DFT results

Be3Na2S4 (No. 187), ε_biax = +2.4% in the (0001) plane by PBE+D3 -> electron band mass 0.59 m_0
Zn6K2O7 (No. 136), ε_biax = +0.75% in the (100) plane by r2SCAN (remark: doubtful) -> direction-averaged hole mass m_h (harmonic mean) 1.439 m_0
ScGe2TaO8 (No. 82) by MACE-MPA-0 (machine-learned potential) (remark: without LO-TO splitting) -> top zone-centre optical mode 761 1/cm
TaTiGe2 (No. 65) by PBEsol -> ρ 9.691 g/cm^3, mean distance to the closest neighbouring atom 2.594 Å, lattice parameter a 3.595 Å, lattice constant b 4.698 Å, c 7.589 Å, average Ta-site bond length (12 nearest neighbors) 2.889 Å